Simulation summary

[DFT (PBEsol)] Mo3Co4Sn2 (P-3m1, trigonal): heat of formation = 0.16 eV per atom
[DFT (r2SCAN)] BaIn6Al2 (P4/mmm, tetragonal): heat of formation = -0.13 eV per atom